Computed values

With hybrid DFT (HSE06), we obtain for neutral V(Lu) in monoclinic LuBiO4 in C2/c (vs. pure elements, 24 atoms/cell) a formation energy of 15.4 eV.
Calculations on a neutral Se-on-As antisite in Tl3AsSe3 in R3m (28-atom cell, from the pure elements) with DFT (r2SCAN) yield a formation energy of 1.4 eV.
Calculations on neutral Te(i) in orthorhombic ordered Hg0.875Zn0.125Te in Amm2 (vs. pure elements, 32 atoms/cell) with hybrid DFT (HSE06) (remark: doubtful: it includes the strain energy of another functional's geometry) yield a formation energy of 1.7 eV.
Calculations on a neutral Al-on-In antisite in Zr2Pd2Ag2InAl in P-4m2 (32-atom cell, from the pure elements) with PET-MAD-S 1.6 (machine-learned potential) yield a formation energy of -0.2 eV.